DFT results

With PBEsol+U+D3(BJ), we obtain for a two-dimensional (2D) nanosheet of NpTeO5 an electron affinity of 4.72 eV. Calculations on a sheet of MgCl2 (+0.5% biaxial strain in its plane) with WC yield an electron affinity of 2.02 eV. With HSEsol, we obtain for a two-dimensional (2D) nanosheet of BiSbTe3 (+4% uniaxial strain along a shortest lattice vector, other dimensions held) an electron affinity of 4.69 eV. Calculations on a two-dimensional (2D) nanosheet of ScSbSeTe2 with DFT-PBEsol (remark: doubtful) yield an electron affinity of 4.57 eV. With HISS, we obtain for a two-dimensional (2D) nanosheet of ordered Hf0.75Ti0.25S2 an electron affinity of 5.32 eV. With DFT (LDA), we obtain for a two-dimensional (2D) nanosheet of BiOI (+2.25% biaxial strain in its plane) an electron affinity of 5.23 eV. Calculations on a two-dimensional (2D) nanosheet of HfZrTi2Se8 (+0.5% uniaxial strain in its plane, at right angles to a shortest lattice vector) with N12-SX yield an electron affinity of 5.01 eV. Calculations on a two-dimensional (2D) nanosheet of Sn2GeSe6 (-1% biaxial strain in its plane) with DFT-PBEsol yield an electron affinity of 5.39 eV. Calculations on a two-dimensional (2D) nanosheet of GeBiSbTe4 with rev-vdW-DF2 yield an electron affinity of 4.37 eV. Calculations on a sheet of SnInBiTe4 with DFT (LDA) (remark: doubtful) yield an electron affinity of 5.08 eV. With DFT (LDA), we obtain for a two-dimensional (2D) nanosheet of ScGeBiTe4 (+1% biaxial strain in its plane) (remark: doubtful) an electron affinity of 5.16 eV. With DFT-HSE06, we obtain for a two-dimensional (2D) nanosheet of AgF (+2% biaxial strain in its plane) an electron affinity of 4.84 eV. With DFT-HSE06, we obtain for a two-dimensional (2D) nanosheet of AsTeCl (remark: doubtful) an electron affinity of 3.56 eV. With DFT-r2SCAN, we obtain for a two-dimensional (2D) nanosheet of ordered SnS0.5Se1.5 (remark: doubtful) an electron affinity of 5.33 eV. With DFT-HSE06, we obtain for a two-dimensional (2D) nanosheet of Bi2Sb2STe5 an electron affinity of 4.25 eV.